Simulation summary

[HSE06] Cd5S2SeTe2 (space group Cm): calculated bandgap = 1.29 eV
[AM05] Y3Co2Sn3 (space group C2/m), (010) surface, 10.8 Å film: calculated bandgap = 0.00 eV